First-principles data

At the r²SCAN level, Mg2Sc2Pt3 (space group R-3m) shows a volume of 19 Å³/atom.
At the HSE level, a neutral Ge vacancy (site 9 of 9) in Sn7Ge9 (space group P3m1) (48-atom cell) shows a theoretical gap between filled and empty levels of 0.000 eV.
At the mBEEF level, v(V)^{0} in VB3 (space group R-3m) (32-atom cell, V-rich) (remark: doubtful: it includes the strain energy of another functional's geometry) shows a formation energy of 5.1 eV.
At the PET-OMAD-S (machine-learned potential) level, MgCdHg3S5 (space group R3m) (remark: without LO-TO splitting) shows a highest zone-center phonon of 353 cm-1.
At the optPBE-vdW level, a (110)-oriented film of HfTiCu (about 11 Å thick, with Au for the outermost Cu) shows a magnetic moment of 0.2 μB/atom.
According to SevenNet-l3i5 (machine-learned potential), SrLa2ZrO6 (space group R3) has an elastic constant C44 of 41.92 GPa, a highest zone-centre vibration of the computed cell of 585.4 cm⁻¹, a Poisson's ratio (Hill average) of 0.312, a longitudinal speed of sound in a polycrystal of 5.351 km/s, a transverse speed of sound in a polycrystal of 2.798 km/s and an elastic Debye temperature of 366.4 K.
At the PET-OMat-S (machine-learned potential) level, Sc4Hf4Co3IrCu4 (space group P-43m) shows a volume of 16 Å³/atom.
According to GGA-PBEsol, a (110)-oriented surface of ZrW2MoN2 (space group P4mm) (6.4 Å film) has a surface energy of 2.1 J/m2.
According to MACE-MPA-0 (machine-learned potential), ordered ScTe0.5S0.5 (space group P6_3/mmc) has an elastic constant C44 of 64.98 GPa, a Poisson's ratio (Hill average) of 0.227, a longitudinal speed of sound in a polycrystal of 5.426 km/s, a transverse speed of sound in a polycrystal of 3.227 km/s and an elastic Debye temperature of 384.2 K.
At the PET-OMat-S (machine-learned potential) level, LaNiGe (space group P63/mmc) shows a lowest optical phonon at the zone centre (negative if imaginary) of 70.66 cm⁻¹.
According to r²SCAN, SrZrSb2O8 (space group Cmmm) has a hole mass (harmonic mean over directions) of 2.747 m_e, a shear modulus (Hill average) of 77.03 GPa, a Young's modulus (Hill average) of 200.6 GPa, a Poisson's ratio (Hill average) of 0.302, a longitudinal speed of sound in a polycrystal of 6.895 km/s and a transverse speed of sound in a polycrystal of 3.672 km/s.
According to GGA-PBEsol, Fe5Pt3Pd2 (space group P4/mmm) has a transverse speed of sound in a polycrystal of 2.790 km/s and an elastic Debye temperature of 391.0 K.